## CuHf₅Sn₃ (No. 193), biaxially strained by -1% in the (0001) plane
GGA-PBE results
DOS within ~0.4 eV of EF: 0.692 states/eV per atom

## C₃HfTa₂ (No. 63)
r2SCAN+rVV10 results
remark: doubtful
DOS within ~0.4 eV of EF: 0.265 states/eV per atom

## B₄Ge (No. 166)
GGA-PBEsol results
remark: doubtful
DOS within ~0.4 eV of EF: 0.046 states/eV per atom

## Cu6STe5 (Pmm2), +1% biaxial strain in the (001) plane
DFT-LDA results
DOS within ~0.4 eV of EF: 0.499 states/eV per atom

## Pd4SiGe3 (P21/m), at 12 GPa
r2SCAN+SOC results
DOS within ~0.4 eV of EF: 0.249 states/eV per atom

## Nb₂ReS₈W (No. 25), -3% (001) biaxial strain, out-of-plane dimension fixed
r2SCAN+D3(BJ) results
DOS within ~0.4 eV of EF: 0.252 states/eV per atom
total energy per atom referenced to zero strain: 18.41 meV/atom
mean in-plane normal stress in the tension-positive convention: -5.580 GPa

## Nb3W3C2N4 (Cm), +2.25% biaxial strain in the (001) plane, other dimensions held
r²SCAN results
DOS within ~0.4 eV of EF: 0.160 states/eV per atom
mean in-plane normal stress in the tension-positive convention: 17.32 GPa

## CrOPdSe (No. 6), +0.8% uniaxial deformation along [001]
WC results
DOS within ~0.4 eV of EF: 0.595 states/eV per atom
largest single-site spin moment (m_max): 2.409 μ_B

## AuPdSn₂ (No. 156)
SCAN results
DOS within ~0.4 eV of EF: 0.359 states/eV per atom

## C₃NbTaTi (No. 164), P3̄m1 atomic arrangement with 0% mixed pairs
rev-vdW-DF2 results
DOS within ~0.4 eV of EF: 0.318 states/eV per atom
energy difference ΔE with respect to the P3̄m1 arrangement having 33% dissimilar-atom pairs: 10.85 meV/atom

## C₆Ta₂VW₃ (No. 8)
r²SCAN results
DOS within ~0.4 eV of EF: 0.500 states/eV per atom

## TaWMo2Se8 (Pmm2)
PBE+D3(BJ) results
DOS within ~0.4 eV of EF: 0.255 states/eV per atom